Sr2Hf(CN2)4 (Pmna) / HSE06 / calculated band gap: 4.0 eV
KCaIrH6 (F-43m, #216) / r2SCAN / highest piezoelectric coupling k² for thickness-longitudinal vibration: 7.9 % / maximum longitudinal piezoelectric coefficient d33: 17.6 pC/N / largest e33 over all crystal orientations: 0.69 C m⁻² / max. clamped-film piezoelectric constant e31,f: 0.74 C m⁻² / largest g33 over all crystal orientations: 173.9 mV m/N / highest thin-film figure of merit for energy harvesting (e31,f²/ε): 5.9 GPa
Cd2Ga5As5I4 (Imm2, #44) / r²SCAN+rVV10 / average electron effective mass: 0.14 m_0
BaAu2O4 (I4_1/a, #88) / r²SCAN+rVV10 / formation energy from the elements: -1.3 eV/atom
Sc2Pd6H (P4/mmm) / r2SCAN / magnetization M: 0.0 μB per atom
CsCu3S2 (P-3m1) / HSE06 / calculated minimum vertical gap between the valence and conduction bands: 2.87 eV
LuAu2In (Fm-3m, #225) / r²SCAN, for the best-conducting or the mean polarisation / energy of the lowest-lying plasmon mode for the most conducting or the mean polarization: 12.21 eV
Ca2HgAs2 (Cmc21) / HSE06 / calculated minimum vertical gap between the valence and conduction bands: 0.88 eV / density: 5.61 g/cm3